First-principles data

Crystal  Space group  System  Theory  Drude plasma energy ħω_p [eV]
ordered CaMg<sub>0.5</sub>Hg<sub>0.5</sub>  Fm-3m, no. 225  wavelength: 555, thickness: 10  PBEsol, from the optical spectrum  5.18
Ca2HfN2H  P-3m1  wavelength: 1550, thickness: 10  r2SCAN, from the optical spectrum  3.49
GaHfTa<sub>2</sub>N<sub>2</sub>  P6<sub>3</sub>/mmc, no. 194  -  r2SCAN, from the optical spectrum  4.31
Ti<sub>3</sub>Pt<sub>5</sub>  Ibam, no. 72  -  r2SCAN, from the optical spectrum  2.59